gallium(III) nitride, Zn_{Ga}-Ca_{Ga} associate, charge -1, spin 1/2, about Cs symmetry, nucleus: N with 4 Ga at 1.93 to 1.96 Å, 2.9 Å from the atom with the most spin, mean of 2 alike; r2SCAN on HSE06 geometries; quadrupolar coupling constant CQ for nitrogen-14 0.24 MHz; N↑ − N↓ in the atom's Voronoi cell 0.044 electrons